| Crystal | Space group | Case | Functional | Remark | Result |
|---|---|---|---|---|---|
| NdTeF | Cmme | - | PET-OMat-S+D3(BJ) (machine-learned potential) | - | volume 21.9 Å³/atom |
| YGaI<sub>4</sub> | C2/m | - | rVV10 | - | formation energy -1.42 eV/atom |
| Cd<sub>2</sub>Mg<sub>2</sub>SeTe<sub>3</sub> | R3m | - | TASK | - | hole mass (harmonic mean over directions) 0.403 m_e |
| K<sub>5</sub>RbAu<sub>4</sub>BrCl | Imm2 | - | HSE06 | doubtful: it includes the strain energy of another functional's geometry | energy of mixing from Rb6Au4BrCl and K6Au4BrCl in the I4/mmm structure 0.418 meV/atom |
| SrPd2Ge2 | I4/mmm | - | PBEsol | - | resistivity times mean free path, ρλ (along c) 11.65 10⁻¹⁶ Ω m² |
| Al<sub>2</sub>TeS<sub>4</sub> | C2/m | with the lattice vectors of Ga<sub>2</sub>TeS<sub>4</sub> | r2SCAN+D3(BJ)-ATM+SOC | - | calculated smallest direct gap 2.073 eV |
| Hf2ZrSnSe4S4 | C2/m | - | r2SCAN+rVV10 | - | calculated band gap 0.00 eV |
| La2InGa3Al4 | Amm2 | - | PBEsol | - | mean distance from In to its 5 nearest neighbours 2.711 Å |